Calculated properties

Within transition-state theory on HSE06-D3(BJ)//r²SCAN+rVV10, the reaction C3H9OSi* + H* → C3H10OSi at a full inhibitor layer of (diethylamino)trimethylsilane (bound by SiMe3(NEt2) + H* → SiC3H9* + C4H11N; 2.8 per nm²) on a-SiO2 with a surface OH coverage of 4.1 per nm² (1.45 nm² cell) (remark: r2SCAN+rVV10 missed its lab check on layers' densities and losses; one patch of a glass that a learned potential made; the slab has a lower form; with estimated vibrations) is found to have a Arrhenius activation energy of desorption of the gaseous product (250 °C) of 0.63 eV and a log10 of the rate constant of desorption of the gaseous product in s⁻¹ (250 °C) of 11.4.